[TASK] a Si dangling bond (backed by three C) with N in place of the Si near the interface of SiO2 on the polar faces of 4H-SiC (model 2), 0.8 Å into the 4H-SiC from interface 1, the Si face, (0001), of 4H-SiC against SiO2 (remark: one site in one model; shallow levels aren't counted): stable charge with the Fermi level at the VBM of 4H-SiC = 1 e, stable charge with the Fermi level at the CBM of 4H-SiC = -1 e